Rb3FeSe4 (C2); r²SCAN+rVV10; electrons per atom (filled shells, Rb 4p): 6.0; band centre from the valence band top (filled shells, Rb 4p): -10.94 eV; electrons per atom (filled shells, Fe 3d): 6.3; band centre from the valence band top (filled shells, Fe 3d): -3.70 eV; electrons per atom (filled shells, Se 4p): 4.9; band centre from the valence band top (filled shells, Se 4p): -1.95 eV
Ba4Zr3TiO12 (I4mm), Va_Zr defect, position 2a, x/a = 0, y/b = 0, z/c = 0.25; r²SCAN with HSE06 band edges (remark: By its imaginary polar vibration the perfect crystal would distort at 0 K, and these numbers are for the undistorted form); unpaired electrons (charge +4): 2
Pd4Pt4Sn (I4/mmm); r2SCAN; field gradient Vzz (Pt): 3.08 ×10²¹ V/m²; field gradient's asymmetry (Pt): 0.29
MgP4 (P21/c); HSE06 + spin-orbit coupling; undoped Seebeck coefficient with scattering by density of states (600 K): -43 μV/K
Zn0.1875Cd0.8125S/MgS0.25Se0.75 heterojunction, pseudomorphic on GaAs(001); HSE06 + spin-orbit coupling (remark: the hole barrier from the first layer into the second missed its lab check); hole barrier from the first layer into the second: 0.241 eV
P3121 BiPO4(10-10) on Fm-3m ZrO2(111); r²SCAN+rVV10 with HSE06 band edges; valence offset (film less substrate): -0.33 eV; conduction offset (film less substrate): -0.41 eV
Zr6CrSn2 (P-62m); r2SCAN; Curie Weiss temperature: -119 K
Fe(O2)F2 (P-1); r²SCAN+U+rVV10; field gradient Vzz (F): -4.58 ×10²¹ V/m²; field gradient's asymmetry (F): 0.28
Zr2Au (I4/mmm), neutral Va_Zr defect, zirconium chemical potential at its upper limit; r2SCAN (remark: ends as Au on Zr's site beside a vacancy of Au); change of net moment: 0.0 μB
Sr2Ge3O8 (C2/m), Cl on O's site, site 4i at 0.4 0 0.53, in the growth that favours it most; r²SCAN with HSE06 band edges (remark: further charges may be stable); formation energy with Fermi level in mid gap: 0.73 eV
HfIr2Al3 (Pmc21); r2SCAN; field gradient's asymmetry (Hf): 0.89
PdPt2 (I4/mmm); r²SCAN + spin-orbit coupling; orbital moments (spins along c, Pd): 0.017 μB; orbital moments (spins along c, Pt): 0.069 μB; orbital moments (spins along a, Pd): -0.010 μB; orbital moments (spins along a, Pt): 0.091 μB
YbPO4 (I41/amd); HSE06 (remark: in its own antiferromagnetic order); magnetic moment: 0.0 μB/atom
Rb3PaU3Se8 (R-3m); r²SCAN+rVV10; field gradient Vzz (Rb): -4.41 ×10²¹ V/m²; field gradient's asymmetry (Rb): 0.40; quadrupole coupling size (Rb): 14.2 MHz; highest NQR line (Rb): 7.30 MHz
rhombohedral Ba2NF(0001)/rhombohedral Sb2TeSe2(0001) interface; r²SCAN+rVV10 with HSE06 band edges (remark: this method missed its lab check); valence offset (film less substrate): 0.30 eV
La2Au5Al8Si2 (Cmmm); r2SCAN; field gradient's asymmetry (La): 0.02
K4IrO4 (C2/m); r2SCAN; field gradient Vzz (Ir): 55.1 ×10²¹ V/m²; field gradient's asymmetry (Ir): 0.01; quadrupole coupling size (Ir): 1088 MHz; highest NQR line (Ir): 544 MHz
KV2(P2O7)2 (P-1); HSE06; sizes of the largest moments within atomic spheres (V): 1.52 μB
Y2NiIr2 (Immm); r2SCAN; field gradient Vzz (Ir): -33.2 ×10²¹ V/m²; field gradient's asymmetry (Ir): 0.92; quadrupole coupling size (Ir): 655 MHz; highest NQR line (Ir): 371 MHz
Cu3AsO6 (C2/c); r2SCAN; volume: 10 Å³/atom
RbRu2O8 (R-3m); r2SCAN; spin wave stiffness: 407 meV Å²; exchange stiffness: 0.85 pJ/m
Ho5Os4Ge10 (P4/mbm), recoil-free γ-ray resonance absorption by osmium-189; r2SCAN; isomer shift against a source of ¹⁸⁹Ir (Os): 0.18 mm/s; quadrupole coupling (Os): -6.74 mm/s; field gradient Vzz (Os): -9.47 ×10²¹ V/m²; field gradient's asymmetry (Os): 0.76
Mn6AlSi (P4/mmm); r²SCAN + spin-orbit coupling; magnetic anisotropy constant: 0.16 MJ/m³; magnetic anisotropy energy: 0.017 meV per magnetic atom
SrCrRhP2 (I-4m2); r²SCAN + spin-orbit coupling; orbital moments (spins along c, Cr): 0.003 μB; orbital moments (spins along c, Rh): 0.021 μB; orbital moments (spins along a, Cr): 0.009 μB; orbital moments (spins along a, Rh): 0.002 μB